When the gas-phase electron-impact dissociative ionization WO(NH₂)₂ + e⁻ → NH₂⁺ + WO(NH₂) + 2e⁻ is calculated with B2GP-PLYP-D3(BJ)//ωB97X-D3(BJ) (remark: not checked against measurements), the thermochemical threshold energy at 0 K is 15.81 eV.

We ran LAK ΔSCF on r2SCAN geometries on an O atom (neighbours Zn at 1.91 Å (which has 3 O), In at 2.10 Å (5 O), In at 2.10 Å (4 O); 2.87 Å from the defect) at an O vacancy (charge 0; the missing O was bonded to 2 In, 1 Ga and 1 Zn; nearest metals Zn at 1.8 Å, Ga at 1.9 Å, In at 2.6 Å, In at 2.6 Å and Ga at 3.3 Å) in amorphous InGaZnO₄ with a low mass density of 4.75 g cm⁻³ (remark: not checked against measurements; a learned potential made the glass) and found that its core-level O 1s binding-energy shift (relative to its element's mean in the defect-free film) is 0.15 eV.

We ran HISS on N_O in amorphous In-Ga oxide (In:Ga = 1:1) (at an O site originally bonded to Ga at 1.85 Å, Ga at 1.88 Å, Ga at 2.04 Å) (remark: a learned potential made the glass; not checked against measurements, and a related check on crystals missed; a single hole may be bound too weakly; one site in one model) and found that its effective correlation energy U is -0.21 eV.

When silicon-doped ZrO₂ in the polar Pca2_1 phase, Si on 6.25% of cation sites ((001) film at -2% biaxial strain, one quasi-random Zr30Si2O64 cell, uniform polarization reversal with oxygen crossing the cation planes, through Pbcm) is calculated with DFT (r2SCAN) (remark: not checked against measurements), the switching barrier is 148.7 meV per formula unit, the energy of the reversed state relative to the start, with the dopants left in place is -1.4 meV per formula unit and the spontaneous polarization (half the charge switched along c) is 78.8 μC/cm².

We ran DFT (r2SCAN) on the Co_Al + O_i defect complex in Al in Fm3̄m (108-site supercell, 4.41 Å apart, sharing 1 host neighbour, O beside 4 Al) and found that its magnetic moment of Co is 0.10 μB and its magnetic moment of O is 0.00 μB.

We ran r2SCAN molecular dynamics on one impact of a neutral 50 eV Ar atom on Si₀.₅Ge₀.₅(100)-p(2×2) (clean, buckled dimers) (incident at 75° from the normal, on a line that passes 1.98 Å from Ge at the top and 1.95 Å from Si 0.9 Å below the top, slab at 0 K, depths below the host's highest atom, negative above it) (remark: one trajectory, not a mean) and found that its depth of the projectile (at 0.8 fs) is -2.63 Å, its depth of the projectile (at 5 fs) is -2.46 Å, its depth of the projectile (at 9.2 fs) is -2.29 Å, its depth of the projectile (at 13.4 fs) is -2.13 Å, its depth of the projectile (at 17.7 fs) is -1.97 Å and its depth of the projectile (at 22 fs) is -1.85 Å.

When N(CH₃)₂* → CH₃NCH₂* + H* on C49 TiSi₂(021) (Si-terminated, a < c < b setting) is calculated with r2SCAN+rVV10//rev-vdW-DF2 (remark: the same calculation in rev-vdW-DF2 missed its lab check), the activation barrier from the adsorbed reactant is 1.45 eV.

We ran hybrid DFT (HSE06) on Cr on Si's site in alpha-quartz SiO2 in P3221 (in its lowest form at each charge) (remark: the supercell may bias an open shell's anisotropy; not checked against measurements) and found that its lowest principal value of the elastic dipole (positive if it expands the crystal) (charge 0) is 0.0 eV, its middle principal value of the elastic dipole (positive if it expands the crystal) (charge 0) is 1.0 eV and its highest principal value of the elastic dipole (positive if it expands the crystal) (charge 0) is 2.6 eV.

We ran scalar-relativistic LDA on a single gas-phase pair of neutral Ne and Sn atoms (lowest electronic state found, classical scattering by the repulsive part of the potential, by centre-of-mass energy) (remark: not checked against measurements) and found that its momentum-transfer cross section (at 100 eV) is 3.42 Å², its momentum-transfer cross section (at 300 eV) is 2.05 Å², its momentum-transfer cross section (at 1000 eV) is 0.999 Å² and its momentum-transfer cross section (at 3000 eV) is 0.470 Å².

When the reaction Al(CH3CH(CH2)CH3)(Me-amd)* → Al(CH3CH(CH2)CH3)* + Me-amd* on Al/Co-terminated CoAl(110) (Me-amd: N,N'-dimethylacetamidinate) is calculated with optB88-vdW//rev-vdW-DF2 (remark: this method puts whole depositions too far uphill), the reaction energy (each species adsorbed separately) is -0.01 eV.

When the reaction N-H* + ZrCp(NMe2)3 → N-Zr(C5H5)(NMe2)2* + HNMe2 (first ligand exchange) on AlN(101̄0) surface terminated by one NH₂ per top-layer Al and one H per top-layer N (0.93 nm² cell) is calculated with r2SCAN+rVV10, the zero-point correction to the activation barrier (from the adsorbed state) is -0.09 eV, the zero-point correction to the transition-state energy (relative to the separated reactants) is -0.08 eV, the zero-point correction to the adsorption energy before reaction is 0.01 eV and the zero-point correction to the reaction energy (from the separated reactants to the separated products) is 0.00 eV.

We ran HSE06 (relaxed in HSE06) on interstitial hydrogen in amorphous indium gallium zinc oxide (In:Ga:Zn = 1:1:4) (mean over sites, Fermi level at the conduction band minimum, against ½H2) (remark: a learned potential made the glass; not checked against measurements) and found that its formation energy (charge +1) is -0.61 eV and its formation energy (charge -1, counting only the hydride at -1) is 0.94 eV.